Computed values

As₂Cs₃Cu₃ in No. 166 was studied in r2SCAN+rVV10, where its electron effective mass m* equals 0.63 m₀.
Within r2SCAN+rVV10, HgRbTe₃Tm in No. 63 is found to have an electron effective mass along the a axis of 0.19 m₀, an electron effective mass along [001] of 0.45 m₀ and a b-axis electron effective mass of 0.92 m₀.
AgF₅Zn in No. 15 was studied in r²SCAN, where its electron DOS mass m_de equals 3.5 m₀, its conduction band effective density of states N_c at 300 K equals 1.6e+20 cm⁻³, its energy separation to the next conduction band equals 0.20 eV, its effective mass (holes) equals 1.8 m₀, its m*_DOS,h equals 3.6 m₀ and its effective density of states at the valence band edge at 300 K equals 1.7e+20 cm⁻³.
Br₆HgNi₂ in No. 162 was studied in r2SCAN+U+rVV10 shifted to the HSE06 gap, where its static index of refraction (electronic only) equals 2.13, its ε_∞ equals 4.53, its optical constant n at 589 nm equals 2.22, its long-wavelength refractive-index anisotropy equals 0.084, its birefringence value (Δn) at λ = 589 nm equals 0.099 and its constringence equals 16.